DFT results

PtGe₂SSe₂ (P3m1) by PET-MAD-S 1.6 (machine-learned potential) → V/N 20 Å^3/atom
Sc₅P₄S (I4/mmm), at 6 GPa by r2SCAN+rVV10 → density of states within about 0.2 eV of the Fermi energy 0.183 states/eV per atom
C₁₈H₁₀S₄ (P1̄), at 8 GPa by HSE06+D3 (remark: doubtful: the cell isn't fully relaxed) → calculated direct band gap 1.230 eV
Ni2S3 (R-3) by MACE-MPA-0 (machine-learned potential) → V/N 16 Å^3/atom
WPdNi₂Ge₂ (P4mm) by HSE06 → calculated E_g 0.0 eV
Li₃Y₃AgCuZn (P6̄) by PBEsol → V/N 21 Å^3/atom
Ge₂TeSe₆ (P3̄1m) by BEEF-vdW → formation energy per atom -0.1 eV per atom
Hf₂Re₃Fe (R3̄m) by MACE-MPA-0 (machine-learned potential) → B_0 235 GPa
Sc₃Ni₂Ag (P4/mmm), +1.2% biaxial strain in the (100) plane by r²SCAN → density of states within about 0.2 eV of the Fermi energy 0.690 states/eV per atom, elastic strain energy 1.921 meV per atom, average in-plane stress (tensile positive) 1.676 GPa
Ag₂HgSiS₄ (Pmn2₁), -4.5% biaxial strain in the (001) plane by r²SCAN → strong-absorption onset (α = 10 μm⁻¹) 2.344 eV, reflectivity R(λ = 589 nm) 25.76 %, index of refraction n for 589 nm light 3.028, optical constant k at λ = 589 nm 0.300, index of refraction n for 193 nm light 2.190, optical constant k at λ = 193 nm 1.600
Ga5BP4Sb2 (Pmm2) by HSE06 → calculated E_g 0.5 eV
Ca₂V₂Ni₁₁Pd (I4/mmm) by PBEsol → V/N 12 Å^3/atom
VCuAl (P4/nmm), -0.5% biaxial strain in the (100) plane by r²SCAN → unit cell dimension c 8.393 Å, ρ_calc 5.947 g/cm3, mean nearest-neighbour distance 2.505 Å, shortest Al–neighbor distance in the first coordination shell 2.539 Å, largest Al–ligand distance in the first coordination shell 3.084 Å, lattice strain Δd/d_0 of the (100) planes 0.518 %
AgAuI₄ (C2/m) by rev-vdW-DF2 (remark: without LO-TO splitting) → highest phonon wavenumber at q = 0 (without LO–TO splitting) 169 1/cm
FeRhAl₂ (P4/mmm), on the lattice of FeCoAl2 by r²SCAN → density of states within about 0.2 eV of the Fermi energy 0.566 states/eV per atom, mean carrier speed at the Fermi energy 3.692 10⁵ m/s, DOS spin polarization near E_F -56.44 %, highest spin magnetic moment among all atomic sites 0.328 μB
KCO₂H (Cmcm), +2% biaxial strain in the (100) plane, other dimensions held by r²SCAN → strong-absorption onset (α = 10 μm⁻¹) 6.016 eV, reflectivity R(λ = 589 nm) 4.575 %, index of refraction n for 589 nm light 1.544, optical constant k at λ = 589 nm 0.000, index of refraction n for 193 nm light 1.993, optical constant k at λ = 193 nm 0.653
PdTl2F6 (P-3m1) by PET-MAD-S 1.6 (machine-learned potential) → polycrystalline shear modulus in the Voigt-Reuss-Hill approximation 13.88 GPa, E_Hill 35.92 GPa, elastic stiffness coefficient c11 57.34 GPa, elastic stiffness coefficient c12 25.14 GPa, elastic stiffness coefficient c13 15.51 GPa, elastic stiffness coefficient c33 41.27 GPa
HfVMo2N2 (Amm2) by MACE-MPA-0 (machine-learned potential) → lowest zone-center optical phonon frequency (negative if imaginary) -85.09 1/cm
BaBiO₃ (Pm3̄m) by r²SCAN → polycrystalline Poisson's ratio ν (Hill average) 0.274, longitudinal wave speed c_L in a polycrystal 5.156 km s⁻¹, v_t (polycrystal) 2.875 km s⁻¹, Θ_D (elastic) 372.9 K
Fe₂CoGe (F4̄3m) by WC → density of states within about 0.2 eV of the Fermi energy 0.453 states/eV per atom, mean carrier speed at the Fermi energy 3.926 10⁵ m/s, DOS spin polarization near E_F 35.58 %, highest spin magnetic moment among all atomic sites 2.628 μB
In2GaAlN4 (Imm2), +2% biaxial strain in the (001) plane by PBEsol+D3 → effective mass of electrons 0.13 m₀
HfPd₈ (I4/mmm), +1% uniaxial strain along [001] by PET-OMat-S (machine-learned potential) → V/N 16 Å^3/atom
In3Al2NSb4 (C2) by r²SCAN → average distance from the N site to its 4 nearest neighbors 2.090 Å
Mg2CdTe3 (I4/mmm) by LDA (remark: doubtful: it includes the strain energy of another functional's geometry) → formation energy per atom -0.6 eV per atom